Q: What does r2SCAN-D4//ωB97X-D3(BJ) give for the gas-phase ion-pair formation e⁻ + RhCl → Rh⁺ + Cl⁻ + e⁻ (remark: not checked against measurements; an atom's spin-orbit lowering may be too small)?
A: The minimum energy thermochemically required for the reaction at 0 K is 7.71 eV.

Q: What does CCSD(T)//ωB97X-D3(BJ) give for the gas-phase dissociative electron attachment e⁻ + SeCl(NCO) → Se(NCO) + Cl⁻ (remark: not checked against measurements)?
A: The minimum energy thermochemically required for the reaction at 0 K is -1.06 eV.

Q: What does PBE0-D3(BJ)//ωB97X-D3(BJ) give for the gas-phase dissociative electron attachment e⁻ + HfF4(py) → HfF3(py)⁻ (rearranged) + F (py: pyridine) (remark: not checked against measurements)?
A: The minimum energy thermochemically required for the reaction at 0 K is 4.87 eV.

Task: estimate the ωB97M-V//ωB97X-D3(BJ) result for the gas-phase dissociative electron attachment e⁻ + AlMeEt → AlEt + CH3⁻ (remark: not checked against measurements).
Answer: minimum energy thermochemically required for the reaction at 0 K 1.76 eV

Task: estimate the ωB97M-V//ωB97X-D3(BJ) result for the gas-phase dissociative ionization e⁻ + SnMe3Br → SnMe2Br⁺ + CH3 + 2 e⁻ (remark: not checked against measurements).
Answer: minimum energy thermochemically required for the reaction at 0 K 9.84 eV

Task: estimate the PBE0-D3(BJ)//ωB97X-D3(BJ) result for the gas-phase ion-pair formation e⁻ + SiClBrI → SiClI⁺ + Br⁻ + e⁻ (remark: not checked against measurements).
Answer: minimum energy thermochemically required for the reaction at 0 K 8.10 eV

Q: What does B2GP-PLYP-D3(BJ)//ωB97X-D3(BJ) give for the gas-phase dissociative ionization e⁻ + Ti(NH2)2(NMe2) → Ti(NH2)2 + NMe2⁺ + 2 e⁻ (remark: not checked against measurements; a ground state's spin is unsure; the ion is taken intact, though it has a lower isomer)?
A: The minimum energy thermochemically required for the reaction at 0 K is 12.48 eV.

Task: estimate the r2SCAN-D4//ωB97X-D3(BJ) result for the gas-phase dissociative electron attachment e⁻ + AsMe2(NCO) → AsMe2⁻ + NCO (remark: not checked against measurements).
Answer: minimum energy thermochemically required for the reaction at 0 K 2.80 eV